C₅H₄NO₃PSn in P2₁/c; r2SCAN+rVV10; field gradient Vzz (P): -0.85 ×10²¹ V/m²; field gradient's asymmetry (P): 0.82
Rb2Ca2BiP in P4mm; r2SCAN+rVV10; field gradient Vzz (Ca): -2.40 ×10²¹ V/m²; field gradient's asymmetry (Ca): 0.61; quadrupole coupling size (Ca): 2.36 MHz; highest NQR line (Ca): 0.487 MHz; field gradient Vzz (Bi): 18.4 ×10²¹ V/m²; field gradient's asymmetry (Bi): 0.00
ScTi₂InC in P4/mmm; r2SCAN; field gradient Vzz (C): 0.65 ×10²¹ V/m²; field gradient's asymmetry (C): 0.00
C10H8F6N8O in Cc; r2SCAN+rVV10; field gradient Vzz (O): -14.2 ×10²¹ V/m²; field gradient's asymmetry (O): 0.38; quadrupole coupling size (O): 8.81 MHz; highest NQR line (O): 2.57 MHz
Zr4SnN2S in P-6m2; r2SCAN; field gradient Vzz (Sn): -27.2 ×10²¹ V/m²; field gradient's asymmetry (Sn): 0.00; field gradient Vzz (N): 0.10 ×10²¹ V/m²; field gradient's asymmetry (N): 0.00; quadrupole coupling size (N): 0.050 MHz; highest NQR line (N): 0.038 MHz
Mg₇Ga₂Al₂ in C2/m; r2SCAN; field gradient Vzz (Ga): -2.03 ×10²¹ V/m²; field gradient's asymmetry (Ga): 0.74; quadrupole coupling size (Ga): 8.41 MHz; highest NQR line (Ga): 4.57 MHz; field gradient Vzz (Al): 1.24 ×10²¹ V/m²; field gradient's asymmetry (Al): 0.34
Ba₂Pd₃Ga₅ in Ibam; r2SCAN; field gradient Vzz (Ba): 2.40 ×10²¹ V/m²; field gradient's asymmetry (Ba): 0.39; quadrupole coupling size (Ba): 13.7 MHz; highest NQR line (Ba): 7.02 MHz
Y₃Ni₈Cu in R3m; r2SCAN; field gradient Vzz (Cu): -0.58 ×10²¹ V/m²; field gradient's asymmetry (Cu): 0.00; quadrupole coupling size (Cu): 3.08 MHz; highest NQR line (Cu): 1.54 MHz
ZrCoZn₂ in Pmmn; r2SCAN; field gradient Vzz (Zr): -7.41 ×10²¹ V/m²; field gradient's asymmetry (Zr): 0.31; quadrupole coupling size (Zr): 31.5 MHz; highest NQR line (Zr): 9.29 MHz; field gradient Vzz (Co): -3.68 ×10²¹ V/m²; field gradient's asymmetry (Co): 0.97
Y₃MgCu₄ in R3̄m; r2SCAN; field gradient Vzz (Mg): 0.23 ×10²¹ V/m²; field gradient's asymmetry (Mg): 0.00; quadrupole coupling size (Mg): 1.13 MHz; highest NQR line (Mg): 0.338 MHz
ZrRhAl in Pnma; r2SCAN; field gradient Vzz (Al): -1.38 ×10²¹ V/m²; field gradient's asymmetry (Al): 0.79; quadrupole coupling size (Al): 4.90 MHz; highest NQR line (Al): 1.34 MHz
KTl2SnBr6 in P21/c; r2SCAN+rVV10; field gradient Vzz (K): 1.03 ×10²¹ V/m²; field gradient's asymmetry (K): 0.24; quadrupole coupling size (K): 1.50 MHz; highest NQR line (K): 0.756 MHz; field gradient Vzz (Tl): -4.75 ×10²¹ V/m²; field gradient's asymmetry (Tl): 0.91
Ba₄SrMg₅ in P4/mmm; r2SCAN; field gradient Vzz (Sr): 1.84 ×10²¹ V/m²; field gradient's asymmetry (Sr): 0.00; quadrupole coupling size (Sr): 13.5 MHz; highest NQR line (Sr): 2.26 MHz
La₄Se₃S in Cmmm; r2SCAN+rVV10; field gradient Vzz (S): 0.14 ×10²¹ V/m²; field gradient's asymmetry (S): 0.40; quadrupole coupling size (S): 0.233 MHz; highest NQR line (S): 0.120 MHz
C₁₀H₁₀F₃NO₇ in P1̄; r2SCAN+rVV10; field gradient Vzz (N): -7.23 ×10²¹ V/m²; field gradient's asymmetry (N): 0.41; quadrupole coupling size (N): 3.57 MHz; highest NQR line (N): 3.04 MHz
TiMo4Cr in C2/m; r2SCAN; field gradient Vzz (Ti): 0.35 ×10²¹ V/m²; field gradient's asymmetry (Ti): 0.71; quadrupole coupling size (Ti): 2.09 MHz; highest NQR line (Ti): 0.423 MHz; field gradient Vzz (Cr): -0.20 ×10²¹ V/m²; field gradient's asymmetry (Cr): 0.47
AgBiBr₄ in P2/m; r2SCAN+rVV10; field gradient Vzz (Ag): 6.47 ×10²¹ V/m²; field gradient's asymmetry (Ag): 0.20; field gradient Vzz (Bi): -20.6 ×10²¹ V/m²; field gradient's asymmetry (Bi): 0.25; quadrupole coupling size (Bi): 210 MHz; highest NQR line (Bi): 34.8 MHz
CaRhO₃ in P6₃22; r2SCAN; field gradient Vzz (O): -8.72 ×10²¹ V/m²; field gradient's asymmetry (O): 0.10; quadrupole coupling size (O): 5.40 MHz; highest NQR line (O): 1.62 MHz
Pd₆Ag₂Sn in C2/m; r2SCAN; field gradient Vzz (Ag): -1.50 ×10²¹ V/m²; field gradient's asymmetry (Ag): 0.30; field gradient Vzz (Sn): -0.90 ×10²¹ V/m²; field gradient's asymmetry (Sn): 0.40
Na₂Sr₅Cl₁₂ in C2/m; r2SCAN+rVV10; field gradient Vzz (Na): -0.36 ×10²¹ V/m²; field gradient's asymmetry (Na): 0.10; quadrupole coupling size (Na): 0.909 MHz; highest NQR line (Na): 0.455 MHz
ScPd₇Au₄ in P1̄; r2SCAN; field gradient Vzz (Sc): 0.94 ×10²¹ V/m²; field gradient's asymmetry (Sc): 0.55; quadrupole coupling size (Sc): 4.98 MHz; highest NQR line (Sc): 1.03 MHz
Na₂Ag₂HfSe₄ in C2/m; r2SCAN; field gradient Vzz (Na): 0.67 ×10²¹ V/m²; field gradient's asymmetry (Na): 0.53; quadrupole coupling size (Na): 1.68 MHz; highest NQR line (Na): 0.875 MHz; field gradient Vzz (Ag): -2.59 ×10²¹ V/m²; field gradient's asymmetry (Ag): 0.29
CeAsOSe₂ in P2₁/m; r2SCAN; field gradient Vzz (As): -12.5 ×10²¹ V/m²; field gradient's asymmetry (As): 0.10; quadrupole coupling size (As): 93.6 MHz; highest NQR line (As): 46.9 MHz; field gradient Vzz (O): 0.81 ×10²¹ V/m²; field gradient's asymmetry (O): 0.57
BaSrSb₄ in Pm; r2SCAN+rVV10; field gradient Vzz (Ba): 2.82 ×10²¹ V/m²; field gradient's asymmetry (Ba): 0.38; quadrupole coupling size (Ba): 16.1 MHz; highest NQR line (Ba): 8.24 MHz; field gradient Vzz (Sr): 1.83 ×10²¹ V/m²; field gradient's asymmetry (Sr): 0.13